DFT results

When cyclo[CH(SiH$_{2}$)CHCHCHCH]* -> (Cp)* + SiH$_{2}$* on Si-terminated Mo$_{5}$Si$_{3}$(110) is calculated with rev-vdW-DF2, the Si-C distance in the transition state (breaking bond) is 2.88 Å, the magnitude of the transition state's imaginary frequency (rigid slab) is 135 cm-1, the net Bader charge on the adsorbate in the transition state is -1.09 e and the zero-point correction to the forward barrier is -0.07 eV.